Within PBE, CeHfO4 in #123 is found to have a direction-averaged optical dielectric constant of 6.704 and a n_∞ (orientational average) of 2.589. Within PBEsol, ordered MgSiAs1.5P0.5 in #5 (remark: doubtful) is found to have a direction-averaged optical dielectric constant of 9.926 and a n_∞ (orientational average) of 3.151. Within r2SCAN, Mg2Zn3CdO6 in Cm is found to have a direction-averaged optical dielectric constant of 4.012 and a n_∞ (orientational average) of 2.003. ordered Hf0.75Zr0.25PI in #156 was studied in PBE+D3(BJ), where its direction-averaged optical dielectric constant equals 11.60 and its n_∞ (orientational average) equals 3.405. K3TlCl4 in Pm-3m was studied in PBE, where its direction-averaged optical dielectric constant equals 2.783, its n_∞ (orientational average) equals 1.668 and its birefringence (n_e − n_o) equals 0.000. Within PBEsol, ordered Mg0.5Hg0.5Se0.75S0.25 in #42 (remark: doubtful) is found to have a direction-averaged optical dielectric constant of 7.915 and a n_∞ (orientational average) of 2.813. Ge2N4Sn in #11 was studied in PBE (remark: doubtful), where its direction-averaged optical dielectric constant equals 5.894. ordered K0.5Li0.5Ta0.5Nb0.5O3 in #5 was studied in PBEsol, where its direction-averaged optical dielectric constant equals 3.901 and its n_∞ (orientational average) equals 1.975.